| Crystal | Space group | Case | Functional | Remark | Binding energy to the dislocation (positive if they attract) [eV] |
|---|---|---|---|---|---|
| Mo (molybdenum) | Im-3m | Mo vacancy at the 1/2⟨111⟩ edge dislocation, Burgers vector b = 1/2⟨111⟩, ξ = ⟨112⟩, glide on (110), linear defect density of 1 per 7.7 Å | r2SCAN on PBEsol geometries | this method missed its lab check in other metals | 2.14 |